First-principles data

Q: What does HSE06 give for V_N near the interface of coherently strained Al0.5Ga0.5N on GaN(0001) (interface 2 (N-polar (000-1) GaN vs Al0.5Ga0.5N), 1.5 Å into Al0.5Ga0.5N, NN: 2 Al + 2 Ga) (remark: one site in one model; a metastable level; this method missed its lab check)?
A: The E_t − E_v (+3/+2), GaN is 0.49 eV, the E_c − E(+3/+2), GaN is 2.72 eV, the E_t − E_v (+3/+2), Al0.5Ga0.5N is 0.86 eV, the E_c − E(+3/+2), Al0.5Ga0.5N is 3.29 eV, the E_t − E_v (+2/+1), GaN is 0.39 eV and the E_c − E(+2/+1), GaN is 2.83 eV.

Q: What does r²SCAN+rVV10 give for an α-In2Se3-type monolayer of Al2SSe2 (Se-Al-S-Al-Se from the bottom) (in a form with sixfold metals and the middle anion off-centre, on its own relaxed lattice) (remark: not checked against measurements)?
A: The relative energy (polar phase set to zero) is 179.58 meV per 5-atom cell.

Q: What does DD-r²SCAN give for an aluminum–aluminum defect pair (Al_Si–Al_Si) in 4H-silicon carbide (on two quasi-cubic Si lattice sites, total spin moment 2 μB in the 0 charge state and 1 μB in the -1 charge state, a metastable rather than ground state in the -1 charge state) (remark: the spin is unsure; such barriers missed their lab check, and real ones can be far lower)?
A: The hole capture barrier from Marcus theory (initial charge state -1) is 0.02 eV.

Task: estimate the r2SCAN result for vacancy-mediated gallium diffusion in RuTi in Pm-3m, cubic (occupying the Ru lattice site, associated with a missing Ru atom) (remark: not checked against measurements; an upper bound; activation energies built on it missed their lab check).
Answer: E_m (3D) 4.28 eV and energy of the highest solute–vacancy exchange transition state above the lowest-energy solute–vacancy pair 3.57 eV

Task: estimate the PBEsol result for the band of the skeletal bend at C bonded to two C and four Ru (mixed with the antisymmetric Ru-C stretch of C bonded to two C and four Ru; antisymmetric Ru-C stretch of CH bonded to two C and two Ru; one mode per cell) at the reacting site after the step RuCp2 → C10H9Ru* + H* (RuCp2 dissociates at a C-H bond of a ring) on clean Ru(0001) (cell covering 1.0 square nanometres) (remark: such values missed their lab check in r2SCAN+rVV10; the product may have lower forms).
Answer: harmonic frequency 527 cm-1

Q: What does ωB97M-V//ωB97X-D3(BJ) give for the gas-phase dissociative electron attachment e⁻ + TeMe(NiPr2) → TeMe + NiPr2⁻ (remark: not checked against measurements)?
A: The thermochemical threshold E_th(0 K) is 0.92 eV.

Q: What does r2SCAN give for a hafnium–vacancy defect pair (Hf_Ge–Vac_Ge) in quartz-type germanium dioxide (net charge 0 e) (remark: such values missed their lab check)?
A: The initial-state chemical shift of the oxygen 1s binding energy, referenced to the perfect host, for the atom with the 3rd highest value among 3 distinct kinds located 3.4 Å from the centre of the defect is -0.32 eV, the initial-state O 1s core-level binding energy shift relative to the pristine crystal for an atom 3.4 Å from the defect center (2nd highest value among 3 inequivalent site types at that distance) is 1.58 eV, the initial-state O 1s BE shift vs. pristine bulk (one atom at 3.4 Å from the defect center, highest-valued of 3 distinct environments there) is 1.96 eV, the initial-state O 1s BE shift vs. pristine bulk (one atom, 3.5 Å from defect center) is -0.16 eV, the initial-state O 1s BE shift vs. pristine bulk (one atom, 3.6 Å from defect center) is -0.26 eV and the initial-state Ge 2p BE shift vs. pristine bulk (one atom, 3.7 Å from defect center) is 0.40 eV.

Task: estimate the r²SCAN ΔSCF on r²SCAN+rVV10 geometries result for a surface O atom (bonded to H and Zn, and to Ga of the adsorbate; accepting an H bond from O; 0.1 Å above the adsorbate-free surface's top heavy atom) beside the adsorbed product of the step O-H* + GaMe3 → O-GaMe2* + CH4 on hydroxylated w-ZnO(10-10), 3.0 OH_t + 3.0 OH_b + 3.0 H2O per nm² (θ = 0.75 nm⁻²) (remark: its lab check passed, but had no case like this; the product may have lower forms).
Answer: O 1s binding energy (referenced to the vacuum level of the adsorbate-free surface, calibrated to one measured line) 536.83 eV, O 1s binding energy shift relative to the substrate peak 1.88 eV, initial-state term of ΔE_B(O 1s) relative to the substrate line 0.60 eV and ΔBE_final(O 1s) vs. substrate peak 1.28 eV

Q: What does r²SCAN ΔSCF give for an O atom (of a hydroxyl; neighbours Ga at 1.98 Å (which has 5 O), In at 2.29 Å (6 O); H at 0.966 Å; 0.97 Å from the defect) at interstitial H (charge -1; as a hydroxyl; nearest metals Ga at 2.4 Å, Ga at 2.4 Å, Ga at 2.5 Å, In at 2.6 Å and Ga at 2.8 Å) in a-In–Ga–Zn–O with cation ratio In:Ga:Zn = 1:4:1 (remark: a learned potential made the glass; metals trap two of the electrons, and in HSE06 such forms are almost never as stable as charge +1; includes a lasting rearrangement of the glass; without the cell's charged background, about 0.2 eV higher per unit of positive charge)?
A: The XPS chemical shift ΔE_b of the O 1s level relative to its mean in the defect-free film is 0.74 eV.

Task: estimate the rev-vdW-DF2 result for an ordered monolayer of the alkyne C12H5F17 (R-C≡CH → RCC* + ½ H2, R = 1H,1H,2H,2H-perfluorodecyl) on clean Ta(110) (areal density 3.72 nm⁻², 2-molecule supercell) (remark: this kind of calculation missed its lab check).
Answer: monolayer thickness d between the uppermost atoms of the uncoated substrate and of the molecules, neglecting H 14.8 angstrom

Task: estimate the LAK with a full core hole on r²SCAN geometries result for an O atom (neighbours Ga at 1.93 Å (which has 4 O), Zn at 1.99 Å (4 O), Zn at 2.06 Å (5 O), Zn at 2.16 Å (4 O)) in amorphous oxide of Ga and Zn in the atomic ratio 1:5 (quenched structure 6, no defects, broadening of 1 eV, energy axis shifted so the ZnO peak matches experiment) (remark: such values missed their lab check; a learned potential made the glass).
Answer: O K-edge absorption onset at a cross section of 0.25 Mb 532.34 eV, O K-edge XAS centroid (528–548 eV) 538.35 eV and O K-edge absorption peak energy (single peak) 534.4 eV

Q: What does rev-vdW-DF2 give for the elementary step H2O* + Cl* ⟶ HCl* + OH* on Cl-precovered Mo(110) at 5.3 Cl per nm² (1.12 nm² of surface per periodic cell) (remark: this method missed its lab check on clean surfaces' barriers; the layer rearranges into a higher form than its reference, and a lower one may exist; the saddle has no imaginary mode on a rigid slab)?
A: The activation barrier from reactants adsorbed at infinite separation is 1.05 eV.

Task: estimate the ωB97M-V/C-PCM//B3LYP-D4 result for Si–N bond cleavage by F⁻ in the silicon nitride cluster model Si(NH2)2(OH)-NHSiH3 in aqueous solution (4 added explicit waters, c(etchant) = 1 mol/L, along the associative path) (remark: this method missed its lab check; the change with temperature is unreliable; ωB97M-V's Si-N barriers are far below those from measured etch rates).
Answer: common logarithm of the transition-state theory (TST) rate per bond per second in 1 molar etchant at 80 °C 1.1

Q: What does r²SCAN with HSE06 band edges give for Nb on B's site in cubic BAs in F-43m (remark: less sure for a partly filled d or f shell; a charge may not be stable)?
A: The charge-state transition level (+2/+1) referenced to the VBM is 0.06 eV, the charge-state transition level (+2/+1) under the CBM is 1.76 eV, the charge-state transition level (-1/-2) referenced to the VBM is 1.79 eV and the charge-state transition level (-1/-2) under the CBM is 0.04 eV.

Q: What does RPBE on rescaled r²SCAN geometries give for P bound to the Si vacancy in Ni2Si (dinickel silicide) in Pnma, orthorhombic (P coordinated by 9 Ni) (remark: not checked against measurements; the lowest interstitial has a host atom off its site, which may take a high barrier to reach; in the undisturbed crystal it would dissolve less, bind to vacancies more strongly and perhaps move faster)?
A: The vacancy trapping energy of interstitial phosphorus neglecting zero-point energy (positive when trapping is favorable) is 4.48 eV and the energy released when the vacancy captures an interstitial P atom (positive if exothermic, with r²SCAN zero-point correction) is 4.50 eV.

Task: estimate the r²SCAN+rVV10 result for the band of the antisymmetric deformation of GeH3 bonded to Si (2 modes per cell) at the reacting site after the step GeH4(g) → GeH3* + H* (at the two atoms of one dimer (bare Si and bare Sn)) on clean Si(001)-(2×1) surface (cell covering 2.4 square nanometres) (remark: not checked against measurements; the product may have lower forms).
Answer: out-of-plane IR intensity per cell 2.4 km/mol

Task: estimate the G0W0@ωB97X-D3(BJ)//ωB97X-D3(BJ) result for gaseous SiMe2(NEt2) (name: (diethylamido)dimethylsilicon) (remark: not checked against measurements).
Answer: binding energy of occupied level 13, counted from the highest, with levels of like energy grouped 14.9 eV, binding energy of occupied level 14, counted from the highest, with levels of like energy grouped 15.1 eV, binding energy of occupied level 15, counted from the highest, with levels of like energy grouped 16.0 eV, binding energy of occupied level 16, counted from the highest, with levels of like energy grouped 16.9 eV, binding energy of occupied level 17, counted from the highest, with levels of like energy grouped 19.3 eV and binding energy of occupied level 18, counted from the highest, with levels of like energy grouped 20.8 eV

Q: What does HSEsol give for a gallium–vacancy defect pair (Ga_Mg–Vac_Mg) in MgO (magnesium oxide) in Fm-3m, cubic (ground-state configuration in each charge state) (remark: not checked against measurements)?
A: The charge-state transition level (+1/0) referenced to the VBM is 0.35 eV, the pressure coefficient of the (+1/0) transition level relative to the valence band maximum is -5 meV/GPa and the pressure coefficient of E_C − ε(+1/0) is 69 meV/GPa.

Q: What does DD-PBE0 on HSE06 geometries give for a manganese substitutional on gallium (Mn_Ga) in cubic gallium arsenide (charge -1, spin 5/2, about Td symmetry, nucleus: As with 3 Ga at 2.42 Å and 1 Mn at 2.51 Å, 2.51 Å from the atom with the most spin, mean of 4 alike)?
A: The ⁷⁵As NQCC is -88.1 MHz and the atomic spin population (Voronoi partitioning) is 0.024 electrons.

Task: estimate the TASK result for a near-interfacial O_i defect in the SiO2-on-4H-SiC(11-20) structure (depth 3.5 Å in amorphous SiO2 measured from interface 1, bonds to 1 O and 1 Si in the +1 charge state and to 2 Si in the -2 state) (remark: one site in one model; one charge is only metastable; the defect moves or rebonds away from this site; not converged with the cell's size; its depth differs with its charge; the same calculation in HSE06 missed its lab check).
Answer: thermodynamic transition level ε(-1/-2) relative to the 4H-SiC valence band maximum -0.04 eV

Task: estimate the harmonic transition-state theory on optB88-vdW//rev-vdW-DF2 result for the reaction RhCl(CO)2* → RhCl(CO)* + CO* on Rh(111) precovered with 5.0 C2H5 per nm² (1.01 nm² cell) (remark: the same calculation in rev-vdW-DF2 missed its lab check on clean surfaces' barriers; the saddle has no imaginary mode on a rigid slab; may be too fast, as any rise to the separated fragments isn't counted).
Answer: log10 γ (reaction probability per gas-phase collision with the surface, no blocking by the layer, 300 °C) 0.0

Q: What does HSE06 give for an yttrium substitutional on tin (Y_Sn) in rutile tin dioxide in P4_2/mnm, tetragonal (net magnetization 1 μB (q = 0), 0 μB (q = -1)) (remark: from an extrapolated curve; such barriers missed their lab check, and real ones can be far lower)?
A: The Marcus barrier for electron capture in charge state 0 is 0.29 eV, the classical h⁺ capture barrier (CCD curve crossing, q_initial = -1) is 0.07 eV and the hole capture barrier from Marcus theory (initial charge state -1) is 0.08 eV.

Task: estimate the RPBE//r²SCAN+rVV10 result for the reaction Hf* + 4 Cl* + 4 CH3COOH(g) → Hf vacancy + Hf(CH3COO)4(g) + 4 HCl(g) at a top Hf atom (originally bonded to 4 O and 3 Cl) on chlorinated monoclinic HfO2(-111), with 9.2 Cl per nm² (1.31 nm² cell) (remark: r2SCAN+rVV10 missed its lab check on which materials etch; includes the strain of a crowded layer; may include a rearrangement of the surface).
Answer: overall reaction energy, normalised to the number of atoms removed -1.93 eV

Q: What does r2SCAN give for interstitial H near the interface of amorphous La2O3 on amorphous HfO2 (0.1 Å into the amorphous La2O3 from interface 1, bonded to 1 O at charge +1, bonded to 1 Hf + 2 La at charge -1, Fermi level at the VBM of amorphous La2O3, against H2 molecules) (remark: one site in one model; not checked against measurements)?
A: The formation energy (q = +1) is -2.28 eV and the formation energy (q = -1) is 2.58 eV.